{"formula": "C4H16Cl2N2O10", "sg": "P21/c", "xc": "r2SCAN+rVV10", "hole effective mass at 13° from the a* axis [mₑ]": 35, "hole effective mass along b [mₑ]": 47}